Crystal  Space group  Case  Method  Remark  Formation energy [eV]
Nb2MoN3  P-6m2  neutral N vacancy (next to 3 Mo and 3 Nb), 24-atom cell, from the pure elements  MACE-MPA-0 (machine-learned potential)  -  2.4
zeta′-SnAu$_5$  -  neutral point defect Au$_{i}$, supercell size: 24 atoms, chemical potential limit: Sn-rich  GGA-PBEsol  doubtful  1.9
orthorhombic SnSi$_2$CGe$_2$  Imm2, no. 44  neutral point defect v$_{Si}$ (next to 4 Ge), relative to the pure elements, supercell of 30 atoms  MACE-MPA-0 (machine-learned potential)  doubtful: it relaxed to a cell whose proportions differ from the given one's by over 8%  0.2
trigonal Mo$_2$Ta$_2$CN$_3$  P3m1, no. 156  neutral point defect v$_{Mo}$ (site 1 of 2), relative to the pure elements, supercell of 32 atoms  GGA-PBEsol  -  2.5
rhombohedral ScIn$_3$O$_6$ (scandium indium oxide)  R3, no. 146  neutral point defect v$_{In}$ (site 3 of 3), relative to the pure elements, supercell of 30 atoms  GGA-PBE  -  8.0
ferroelectric lithium tantalate  -  neutral point defect O$_{i}$, relative to the pure elements, supercell of 40 atoms  GGA-PBEsol  -  1.6
monoclinic CaV$_2$O$_6$ (calcium metavanadate)  C2/m, no. 12  neutral point defect Va$_{O}$ (site 1 of 3), relative to the pure elements, supercell of 27 atoms  GGA-PBE  -  4.2
monoclinic Mg$_3$Zn$_2$O$_5$ (magnesium zinc oxide)  C2/m, no. 12  neutral point defect v$_{Mg}$ (site 2 of 2), relative to the pure elements, supercell of 30 atoms  SevenNet-0 (machine-learned potential)  -  6.9